[HSE06] tetragonal rutile SnO2, N–Ta defect pair (N_O–Ta_Sn), most favourable atomic arrangement for each defect charge (remark: the pair may not be bound; the supercell may bias an open shell's anisotropy; not checked against measurements): change in defect formation energy at -1.5% volumetric strain under hydrostatic deformation, charge state +1, Fermi level at the VBM = 22 meV, change in defect formation energy at +1.5% volumetric strain under hydrostatic deformation, charge state +1, Fermi level at the VBM = -21 meV, ΔE_form (-2% biaxial strain, (001) plane, q = +1, EF at VBM) = 92 meV, ΔE_form (+2% biaxial strain, (001) plane, q = +1, EF at VBM) = -88 meV, change in defect formation energy at -1% strain under uniaxial stress along [100], charge state +1, Fermi level at the VBM = 6 meV, change in defect formation energy at +1% strain under uniaxial stress along [100], charge state +1, Fermi level at the VBM = -12 meV